Crystal	Symmetry	Case	Theory	Remark	Result
amorphous mixed oxide of indium, gallium and zinc in the atomic proportions 1:3:6	-	O atom (bonded to 2 Ga and 1 Zn at 1.82 to 2.10 Å), defect-free, quenched sample 5	HSE06 on r²SCAN geometries	such values missed their lab check; a learned potential made the glass	oxygen-17 quadrupolar coupling C_Q 6.35 MHz
first activated complex formed as H3PO4 splits the silicon–oxygen bond of Si(OSiH3)(OH)2-OSiH3 (a cluster mimicking SiO2) in aqueous solution	-	2 further explicit waters, etchant at 1 mol/L, associative path; at this point: Si-O forms	B3LYP-D4/C-PCM	-	r(Si–O_leaving) 1.677 Å; magnitude of the imaginary frequency ν‡ 101 1/cm; Si···O distance for the bond being formed 2.202 Å; angle between the forming bond and the leaving-group bond 179 °
glassy CaMgSi2O6	-	reaction Ca-O + NH3 → Ca-NH2 + H-O of one molecule with one Ca-O bond, at one 2.31 Å bond picked for a low transition state and for a low product, with the attacked Ca bonded to 6 O, and the leaving O to 1 Si and 2 Ca at angles of 108° and 132° to the bond	PBE0-D3(BJ) on r²SCAN+rVV10 geometries	barely checked against measurements; a learned potential made the glass; other bonds change too; probably about 0.2 eV too low, to judge by coupled cluster on molecules; the search is unsure in glasses with a metal; includes the molecule's move from another atom, where it may react more easily; the attacked bond doesn't fully break	reaction barrier measured from the molecule's most stable state beside the bond 1.08 eV
reaction Ru(cymene)(tmm)* → Ru(tmm)* + cymene* on Ru(0001) precovered with 5.0 H per nm²	-	1.59 nm² cell, cymene: p-cymene, tmm: trimethylenemethane	harmonic transition-state theory on optB88-vdW//rev-vdW-DF2	the same calculation in rev-vdW-DF2 missed its lab check on clean surfaces' barriers; the search may have missed a lower arrangement of the layer; the saddle is mainly another motion than the bond's breaking; may be too fast, as any rise to the separated fragments isn't counted	log10(k_f/s⁻¹) at 200 °C 3.5; log10(k_f/s⁻¹) at 300 °C 5.1; log10(k_f/s⁻¹) at 400 °C 6.2
glassy Hf2Si2O5N2	-	reaction Si-O + HCl → Si-Cl + H-O of one molecule with one Si-O bond, at one 1.67 Å bond picked as typical, with the attacked Si bonded to 2 O and 2 N, and the leaving O to 2 Si at an angle of 129° to the bond	rev-vdW-DF2 on r²SCAN+rVV10 geometries	barely checked against measurements; a learned potential made the glass; other bonds change too; probably about 0.2 eV too low, to judge by coupled cluster on molecules; the search is unsure in glasses with a metal; the highest of 2 saddles	ΔE‡ (relative to the separated gas molecule and glass) 1.69 eV; reaction barrier measured from the molecule's most stable state beside the bond 0.14 eV
bare Ge(100), with buckled dimers (p(2×2))	-	band of the symmetric N-C stretch of CH3 bonded to N (the higher in wavenumber of 2 such; 3 modes per cell) at the reacting site after the step Hf(NMe2)4 → Hf(NMe2)3* + NMe2*, 1.3 nm² cell	DFT (PBEsol)	not checked against measurements; another conformer than in r2SCAN+rVV10; the product may have lower forms	out-of-plane IR intensity per cell 41 km/mol
bare (110)-oriented tantalum surface	-	ordered monolayer of the thiol C6HF5S (R-SH → RS* + ½ H2, R = pentafluorophenyl)	BEEF-vdW on rev-vdW-DF2 geometries	not checked against measurements; a small difference, which magnifies errors; at one density or more, a packing with broken molecules is lower, so the layer may not last	incremental reaction energy per added molecule (3.72 → 4.35 nm⁻², negative if exothermic) -2.1 eV
hydrogen-covered AlN(0001)	-	reaction H2O(g) + H* → OH* + H2(g) (exchange with a surface group; the molecule's H atom bonds to the surface group's H atom, and the rest of the molecule stays on the surface) at a surface Al atom, H on three top atoms in four, 1.00 nm² cell	r²SCAN+rVV10	not checked against measurements; a higher saddle may lie on the way; the saddle covers only a later part of the step; the saddle may be that of another motion	surface reaction barrier from the adsorbed reactant, E_act 0.46 eV; transition-state energy relative to the separated reactants -1.75 eV
gas-phase dissociative electron attachment e⁻ + P(NEtMe)2(OH) → P(NEtMe)2 + OH⁻	-	-	ωB97M-V//ωB97X-D3(BJ)	not checked against measurements	thermochemical threshold at 0 K 2.48 eV
alpha-aluminum(III) oxide	R-3c	Hf-C pair (HfAl–CAl), charge +1, spin 1/2, about C3 symmetry, nucleus: Al with 6 O at 1.77 to 2.21 Å, 3.0 Å from the atom with the most spin, mean of 3 alike	PBEsol on HSE06 geometries	this charge is never the stable one; the sign means little, as η is near 1	²⁷Al quadrupolar coupling constant -6.95 MHz
a single Ir adatom on Ni(100)	-	-	r²SCAN+rVV10	this method missed its lab check on barriers	activation energy for adatom hopping along the easiest direction 1.175 eV; E_a (exchange mechanism, adatom with surface atom) 1.053 eV
cubic scandium sesquioxide	-	Pd atom occupying a Sc lattice site (PdSc), on the 8a site with 6 O neighbours at a mean 2.12 Å	DD-RSH-CAM	this charge state isn't settled	nearest-neighbour Pd–O distance, charge state +3 1.99 Å; off-center displacement of Pd (charge state +3) 0.02 Å